DFT results

a-Co67Fe21Hf12 (at.%) by DFT (r2SCAN) (remark: a learned potential made the glass) => density 9.781 g/cm³, mean coordination 12.6, mean bond length 2.600 Å, formation energy -0.014 eV/atom